amorphous In-Ga oxide (In:Ga = 1:5), Ga atom (bonded to 4 O; 3.00 Å from the defect) at interstitial H (charge -1; as a hydroxyl; nearest metals Ga at 2.6 Å, Ga at 2.6 Å, Ga at 2.7 Å, Ga at 2.8 Å and Ga at 3.0 Å); LAK on r2SCAN geometries (remark: such values missed their lab check; a learned potential made the glass; metals trap two of the electrons, and in HSE06 such forms are almost never as stable as charge +1; includes a lasting rearrangement of the glass); NQCC C_Q for Ga-71: 14.3 MHz
amorphous ternary oxide containing gallium and zinc in a mole ratio of 5 to 1, Ga atom (bonded to 4 O at 1.81 to 1.90 Å), quenched structure 8, no defects; LAK on r2SCAN geometries (remark: such values missed their lab check; a learned potential made the glass); NQCC C_Q for Ga-71: -17.8 MHz